Computed values

Ru incorporated on the Al sublattice (RuAl) in ordered Ga0.125Al0.875N (Cm) (an ordered alloy, on the 4b site with 4 N neighbours at a mean 1.89 Å) was studied in DD-RSH-CAM, where its zero phonon line (hole capture at charge 0) equals 3.15 eV, its relaxation energy (hole capture at charge 0) equals 0.79 eV, its mean phonon energy (hole capture at charge 0) equals 82 meV, its lower bound on the Huang Rhys factor (hole capture at charge 0) equals 9.6, its classical barrier to nonradiative capture (hole capture at charge 0) equals 1.77 eV and its emission peak if radiative (hole capture at charge 0) equals 2.36 eV.

Interstitial W in anatase TiO2 (I41/amd) was studied in r2SCAN with HSE06 band edges (remark: a lower state may be missing; an unsure finite-size correction; a charge may not be stable), where its zero phonon line (hole capture at charge +5) equals 2.49 eV, its relaxation energy (hole capture at charge +5) equals 1.22 eV, its mean phonon energy (hole capture at charge +5) equals 59 meV, its classical barrier to nonradiative capture (hole capture at charge +5) equals 0.33 eV and its emission width at 300 K (hole capture at charge +5) equals 0.70 eV.

Within r2SCAN with HSE06 band edges, Pt on Si's site in diamond cubic Si (Fd-3m) (remark: not converged with the cell's size) is found to have a zero phonon line (electron capture at charge +1) of 0.68 eV.

Within DD-RSH-CAM, the Cr interstitial (Cr(i)) in 4H-CSi (P6_3mc) (remark: a lower state may be missing; this method missed its lab check on levels) is found to have a zero phonon line (electron capture at charge +2) of 1.84 eV, a relaxation energy (electron capture at charge +2) of 0.37 eV, a mean phonon energy (electron capture at charge +2) of 96 meV, a lower bound on the Huang Rhys factor (electron capture at charge +2) of 3.9, a classical barrier to nonradiative capture (electron capture at charge +2) of 1.45 eV and an emission peak if radiative (electron capture at charge +2) of 1.47 eV.

F on O's site in tetragonal PbTiO3 (P4mm) (on the 1b site with 1 Ti neighbours at a mean 1.76 Å) was studied in HSE06 hybrid DFT (remark: this method missed its lab check on levels), where its zero phonon line (hole capture at charge 0) equals 2.34 eV, its relaxation energy (hole capture at charge 0) equals 1.03 eV, its mean phonon energy (hole capture at charge 0) equals 81 meV, its lower bound on the Huang Rhys factor (hole capture at charge 0) equals 12.7, its classical barrier to nonradiative capture (hole capture at charge 0) equals 0.42 eV and its emission peak if radiative (hole capture at charge 0) equals 1.31 eV.

Cr incorporated on the Ta sublattice (CrTa) in B-O5Ta2 was studied in r2SCAN with HSE06 band edges (remark: a charge may not be stable; this method missed its lab check on levels), where its zero phonon line (electron capture at charge -1) equals 2.48 eV, its relaxation energy (electron capture at charge -1) equals 1.15 eV, its mean phonon energy (electron capture at charge -1) equals 80 meV, its lower bound on the Huang Rhys factor (electron capture at charge -1) equals 14.4, its classical barrier to nonradiative capture (electron capture at charge -1) equals 0.39 eV and its emission width at 300 K (electron capture at charge -1) equals 0.75 eV.

Ni incorporated on the Al sublattice (NiAl) in ordered In0.125Al0.875N (Cm) (an ordered alloy, on the 2a site with 4 N neighbours at a mean 1.91 Å) was studied in DD-RSH-CAM (remark: this method missed its lab check on levels), where its zero phonon line (electron capture at charge 0) equals 3.33 eV, its relaxation energy (electron capture at charge 0) equals 0.84 eV, its mean phonon energy (electron capture at charge 0) equals 85 meV, its lower bound on the Huang Rhys factor (electron capture at charge 0) equals 9.9, its classical barrier to nonradiative capture (electron capture at charge 0) equals 1.85 eV and its emission peak if radiative (electron capture at charge 0) equals 2.49 eV.

The Cr interstitial (Cr(i)) in SeZn was studied in DD-RSH-CAM (remark: a lower state may be missing; this method missed its lab check on levels), where its zero phonon line (electron capture at charge +2) equals 1.72 eV, its relaxation energy (electron capture at charge +2) equals 0.41 eV, its emission peak if radiative (electron capture at charge +2) equals 1.31 eV and its emission width at 300 K (electron capture at charge +2) equals 0.35 eV.

The H interstitial (H(i)) in 2H-S2W (P6_3/mmc) was studied in r2SCAN+rVV10 with HSE06 band edges (remark: a charge may not be stable; not checked against measurements), where its zero phonon line (hole capture at charge 0) equals 0.99 eV, its relaxation energy (hole capture at charge 0) equals 0.58 eV, its mean phonon energy (hole capture at charge 0) equals 58 meV, its lower bound on the Huang Rhys factor (hole capture at charge 0) equals 10.0 and its classical barrier to nonradiative capture (hole capture at charge 0) equals 0.07 eV.

Ag on Ge's site in zinc-blende GeSi (F-43m) was studied in HSE06 hybrid DFT, where its zero phonon line (electron capture at charge 0) equals 0.57 eV.

Cu on Ga's site in zinc-blende GaP (F-43m) was studied in r2SCAN with HSE06 band edges (remark: this method missed its lab check on levels), where its zero phonon line (electron capture at charge -1) equals 1.24 eV, its relaxation energy (electron capture at charge -1) equals 0.14 eV, its mean phonon energy (electron capture at charge -1) equals 32 meV, its lower bound on the Huang Rhys factor (electron capture at charge -1) equals 4.3, its classical barrier to nonradiative capture (electron capture at charge -1) equals 2.23 eV and its emission width at 300 K (electron capture at charge -1) equals 0.21 eV.

The Si interstitial (Si(i)) in alpha-GeTe was studied in DD-RSH-CAM (remark: a lower state may be missing; may be too deep; a charge may not be stable; the guest may have taken a host atom's site; this method missed its lab check on levels), where its zero phonon line (electron capture at charge +2) equals 0.40 eV and its relaxation energy (electron capture at charge +2) equals 0.35 eV.

The Al interstitial (Al(i)) in InP was studied in r2SCAN+rVV10 with HSE06 band edges (remark: a lower state may be missing; an unsure finite-size correction), where its zero phonon line (hole capture at charge +2) equals 0.73 eV, its relaxation energy (hole capture at charge +2) equals 0.18 eV, its mean phonon energy (hole capture at charge +2) equals 27 meV, its lower bound on the Huang Rhys factor (hole capture at charge +2) equals 6.7, its classical barrier to nonradiative capture (hole capture at charge +2) equals 0.42 eV and its emission width at 300 K (hole capture at charge +2) equals 0.24 eV.

Within r2SCAN with HSE06 band edges, H incorporated on the N sublattice (HN) in Al3N4Y (Cm) (an ordered alloy, on the 2a site with 2 Al + 2 Y neighbours at a mean 1.99 Å) is found to have a zero phonon line (hole capture at charge +1) of 2.00 eV, a relaxation energy (hole capture at charge +1) of 0.93 eV, a mean phonon energy (hole capture at charge +1) of 67 meV, a lower bound on the Huang Rhys factor (hole capture at charge +1) of 13.8, a classical barrier to nonradiative capture (hole capture at charge +1) of 0.31 eV and an emission width at 300 K (hole capture at charge +1) of 0.64 eV.

As incorporated on the Si sublattice (AsSi) in O4SiZr (I4_1/amd) was studied in r2SCAN with HSE06 band edges (remark: this method missed its lab check on levels), where its zero phonon line (hole capture at charge -1) equals 3.93 eV, its relaxation energy (hole capture at charge -1) equals 1.38 eV, its mean phonon energy (hole capture at charge -1) equals 67 meV, its lower bound on the Huang Rhys factor (hole capture at charge -1) equals 20.7, its classical barrier to nonradiative capture (hole capture at charge -1) equals 1.19 eV and its emission width at 300 K (hole capture at charge -1) equals 0.77 eV.

Within r2SCAN with HSE06 band edges, the O interstitial (O(i)) in cubic BN (remark: a lower state may be missing) is found to have a zero phonon line (electron capture at charge +1) of 4.18 eV, a relaxation energy (electron capture at charge +1) of 0.58 eV, a mean phonon energy (electron capture at charge +1) of 148 meV, a lower bound on the Huang Rhys factor (electron capture at charge +1) of 3.9, a classical barrier to nonradiative capture (electron capture at charge +1) of 5.54 eV and an emission width at 300 K (electron capture at charge +1) of 0.69 eV.